r2SCAN+rVV10 run on Ir(111)-(2×2) with 0.25 ML of O in fcc sites, surface Ir atom (bonded to H and 9 Ir; 1.2 Å below the adsorbate-free surface's top heavy atom) beside intact adsorbed SiH2(NMe2)2, areal coverage of 0.98 per square nanometer (remark: at best metastable, as a reacted form is lower) finished: bond distance R(Ir–H) = 1.67 angstrom, minimum Ir–Ir bond length = 2.71 angstrom, longest Ir–Ir bond = 2.74 angstrom